Simulation summary

Q: What does rVV10 give for VZr2Se6 in R-3?
A: The elastic constant C13 is 18.28 GPa, the elastic constant C33 is 45.35 GPa, the elastic constant C44 is 11.39 GPa, the largest spin moment on one atom is 1.295 μB and the Poisson's ratio (Hill average) is 0.270.

Task: estimate the PBEsol result for GaNi6Mn in P-6m2.
Answer: elastic constant C13 122.3 GPa, elastic constant C33 369.5 GPa, elastic constant C44 64.26 GPa, highest zone-centre vibration of the computed cell 302.1 cm⁻¹, largest spin moment on one atom 3.049 μB and Poisson's ratio (Hill average) 0.322

Q: What does PBEsol give for Zn2CdSeTe2 in I-4m2?
A: The elastic constant C13 is 42.15 GPa, the elastic constant C33 is 68.19 GPa, the elastic constant C44 is 26.44 GPa, the Poisson's ratio (Hill average) is 0.324, the longitudinal speed of sound in a polycrystal is 3.681 km/s and the transverse speed of sound in a polycrystal is 1.879 km/s.

Task: estimate the PBEsol result for MgRbSb in P4/nmm.
Answer: elastic constant C13 13.22 GPa, elastic constant C33 31.64 GPa, elastic constant C44 9.89 GPa, Poisson's ratio (Hill average) 0.242, longitudinal speed of sound in a polycrystal 3.261 km/s and transverse speed of sound in a polycrystal 1.902 km/s

Task: estimate the PBEsol result for Ir12Fe3Mo in P4/mmm (remark: not the ground state).
Answer: elastic constant C13 169.0 GPa, elastic constant C33 466.9 GPa, elastic constant C44 231.0 GPa, largest spin moment on one atom 2.673 μB and Poisson's ratio (Hill average) 0.207

Task: estimate the r2SCAN result for GaCo8 in I4/mmm.
Answer: elastic constant C13 163.1 GPa, elastic constant C33 252.3 GPa, elastic constant C44 143.4 GPa, largest spin moment on one atom 1.860 μB, Poisson's ratio (Hill average) 0.303 and longitudinal speed of sound in a polycrystal 5.917 km/s

Task: estimate the PBEsol result for GaFeLa2C in P4/mmm.
Answer: elastic constant C13 35.49 GPa, elastic constant C33 280.4 GPa, elastic constant C44 34.93 GPa, largest spin moment on one atom 0.509 μB, Poisson's ratio (Hill average) 0.300 and longitudinal speed of sound in a polycrystal 4.678 km/s

Task: estimate the PBEsol result for PdAuIn2 in P4/mmm.
Answer: elastic constant C13 110.7 GPa, elastic constant C33 122.1 GPa, elastic constant C44 27.50 GPa, Poisson's ratio (Hill average) 0.434, longitudinal speed of sound in a polycrystal 3.355 km/s and transverse speed of sound in a polycrystal 1.147 km/s

Q: What does r2SCAN give for NiRh4 in R-3m?
A: The elastic constant C13 is 139.3 GPa, the elastic constant C33 is 489.8 GPa, the elastic constant C44 is 129.3 GPa, the largest spin moment on one atom is 0.882 μB, the Poisson's ratio (Hill average) is 0.264 and the longitudinal speed of sound in a polycrystal is 6.225 km/s.

Task: estimate the PBEsol result for SnAg2BeSe4 in I-4.
Answer: elastic constant C13 51.24 GPa, elastic constant C33 70.69 GPa, elastic constant C44 22.99 GPa, Poisson's ratio (Hill average) 0.359, longitudinal speed of sound in a polycrystal 3.836 km/s and transverse speed of sound in a polycrystal 1.797 km/s

Task: estimate the PBEsol result for Au2Ni in I4/mmm.
Answer: elastic constant C13 178.7 GPa, elastic constant C33 193.8 GPa, elastic constant C44 73.68 GPa, Poisson's ratio (Hill average) 0.407, longitudinal speed of sound in a polycrystal 3.731 km/s and transverse speed of sound in a polycrystal 1.474 km/s

Task: estimate the PBEsol result for SnInAu2 in R3m.
Answer: elastic constant C13 83.12 GPa, elastic constant C33 94.31 GPa, elastic constant C44 33.02 GPa and Poisson's ratio (Hill average) 0.444

Q: What does PBEsol give for SnHgCs2Te4 in I-42m?
A: The elastic constant C13 is 7.64 GPa, the elastic constant C33 is 41.62 GPa, the elastic constant C44 is 5.56 GPa, the Poisson's ratio (Hill average) is 0.300, the longitudinal speed of sound in a polycrystal is 2.096 km/s and the transverse speed of sound in a polycrystal is 1.120 km/s.

Q: What does PBEsol give for Fe2NbBa3O9 in P-3m1?
A: The elastic constant C13 is 85.50 GPa, the elastic constant C33 is 310.4 GPa, the elastic constant C44 is 80.14 GPa, the largest spin moment on one atom is 2.899 μB and the Poisson's ratio (Hill average) is 0.263.

Q: What does PBEsol give for IrCo11 in P-6m2?
A: The elastic constant C13 is 128.9 GPa, the elastic constant C33 is 447.7 GPa, the elastic constant C44 is 109.6 GPa, the largest spin moment on one atom is 1.667 μB and the Poisson's ratio (Hill average) is 0.285.

Q: What does PBEsol give for Ca2SrN2 in P-3m1?
A: The elastic constant C13 is 52.63 GPa, the elastic constant C33 is 74.70 GPa, the elastic constant C44 is 49.41 GPa, the Poisson's ratio (Hill average) is 0.309, the longitudinal speed of sound in a polycrystal is 5.521 km/s and the transverse speed of sound in a polycrystal is 2.905 km/s.